Simulation summary

We ran DFT-r2SCAN on BaAl4 [I4/mmm] (+1.5% biaxial strain in the (001) plane) and found that its calculated band gap is 0.0 eV.
We ran AM05 on RbCuWO<sub>4</sub> [I-4, tetragonal] (+3% (001) biaxial strain) and found that its calculated smallest direct gap is 1.979 eV.
We ran SevenNet-0 (machine-learned potential) on Mg<sub>2</sub>LaSbO<sub>6</sub> [R3, rhombohedral] and found that its elastic constant C44 is 55.22 GPa, its Poisson's ratio (Hill average) is 0.294, its longitudinal speed of sound in a polycrystal is 6.031 km/s, its transverse speed of sound in a polycrystal is 3.259 km/s and its elastic Debye temperature is 464.2 K.
We ran DFT-HSE06 on La<sub>2</sub>PdCuSb<sub>2</sub>O<sub>2</sub> [P-4m2, tetragonal] and found that its calculated band gap is 0.0 eV.